| crystal | space group | case | functional | volume [Å³ per atom] |
|---|---|---|---|---|
| ZnSiSb2 | I-42d | -0.5% biaxial strain in the (100) plane | DFT-r2SCAN | 27.3 |
| MgCd3S2Se2 | R3m | at 3 GPa | DFT-PBEsol | 24.6 |